First-principles data

At the transition-state theory on HSE06-D3(BJ)//r²SCAN+rVV10 level, the reaction N-H* + AlMe2(OiPr) → N-AlMe(OiPr)* + CH4 (first ligand exchange) on Si(100)-(2×1):NH2,H (1 NH2 + 1 H per dimer, all NH2 on one side of the row) (1.18 nm² cell) (remark: r2SCAN+rVV10 missed its lab check on barriers) shows a log10 surface reaction rate constant (s⁻¹, from the adsorbed state, 100 °C) of -1.5, a log10 surface reaction rate constant (s⁻¹, from the adsorbed state, 200 °C) of 1.5, a log10 surface reaction rate constant (s⁻¹, from the adsorbed state, 300 °C) of 3.5 and a log10 surface reaction rate constant (s⁻¹, from the adsorbed state, 400 °C) of 4.9.
At the transition-state theory on HSE06-D3(BJ)//r²SCAN+rVV10 level, the etch step (*O)Si(OH)3 + H2O(g) + NH3(g) → *OH + NH3(g) + Si(OH)4(g) (H2O breaking the last Si-O back bond, with NH3 as the proton's relay; once the site has reacted with 2 H2O) on single-silanol-terminated (101) surface of α-cristobalite SiO2 with a hydroxyl density of 4.9 nm⁻² (1.63 nm² cell) (remark: r2SCAN+rVV10 missed its lab check on barriers; the products lie above the transition state) shows a log10 of the elementary-step rate constant in s⁻¹ from the adsorbed state at T = 25 °C of -8.3, a log10 of the elementary-step rate constant in s⁻¹ from the adsorbed state at T = 250 °C of 0.3 and a log10 of the elementary-step rate constant in s⁻¹ from the adsorbed state at T = 600 °C of 4.9.